Calculated properties

Task: estimate the MVS result for trigonal Al₂H₂FBr₃ (P3m1).
Answer: mean electron effective mass 0.75 m_e

Task: estimate the r²SCAN result for rhombohedral Ga₃Zn₃Hf (R3̄m).
Answer: lattice constant a 5.503 Å, lattice constant c 14.18 Å, density 7.821 g/cm³, mean distance to the nearest neighbour 2.751 Å, shortest distance from Hf to its first shell of neighbours 2.751 Å and longest distance from Hf to its first shell of neighbours 2.848 Å